Compound, Space group, Theory, N(E) within ~0.4 eV of EF [states/eV per atom]
ScAuAl, #190, DFT (LDA), 0.469